Q: What does r²SCAN give for an In atom (bonded to 5 O; 3.45 Å from the defect) at interstitial H (charge -1; as H on metal; nearest metals Zn at 1.7 Å, Ga at 1.9 Å, Zn at 2.6 Å, Ga at 2.9 Å and In at 3.0 Å) in amorphous indium gallium zinc oxide with an atomic ratio of In:Ga:Zn = 1:2:1 (remark: not checked against measurements; a learned potential made the glass; usually not the lowest form at this charge; includes a lasting rearrangement of the glass; without the cell's charged background, about 0.2 eV higher per unit of positive charge; with the core hole its sign may differ)?
A: The In 1s binding energy shift in the initial-state approximation, relative to the In mean in the pristine film is -0.01 eV and the change in the atom's initial-state In 1s binding energy on introducing the defect is -0.11 eV.

Q: What does r2SCAN with HSE06 band edges give for Y substituting for Hf (YHf) in HfO2 [P42/nmc, tetragonal] (chemical potentials referenced to the elemental phases) (remark: not checked against measurements)?
A: The formation energy with the Fermi level at midgap is 0.29 eV and the most stable charge state with the Fermi level at midgap is -1 e.

Task: estimate the r2SCAN+rVV10//rev-vdW-DF2 result for *CO2 → *CO + *O on Ir(111) predosed with oxygen to 9.7 atoms nm⁻² (lateral cell area: 1.03 nm²) (remark: not checked against measurements; the layer rearranges into a higher form than its reference, and a lower one may exist; the search may have missed a lower arrangement of the layer).
Answer: reaction energy E_rxn, non-interacting separate adsorbates 0.79 eV

Q: What does a collision-limit estimate on PBE0-D3(BJ) give for the gas-phase reaction W(C6H6)(CO)3 → W(CO)3 + C6H6 (remark: not checked against measurements)?
A: The common logarithm of an upper bound on the high-pressure-limit rate constant in s⁻¹ at 200 °C is -16.4, the common logarithm of an upper bound on the high-pressure-limit rate constant in s⁻¹ at 300 °C is -10.3 and the common logarithm of an upper bound on the high-pressure-limit rate constant in s⁻¹ at 400 °C is -6.0.